Simulation summary

According to r2SCAN+rVV10 with HSE06 band edges, monoclinic ScAl3N4 (010) [wurtzite (11-20)] covered by hexagonal Ru (10-11) (remark: this method failed a lab check: a barrier's change between two metals on one substrate) has a ΦBn of 2.47 eV and a ΦBp of 2.57 eV.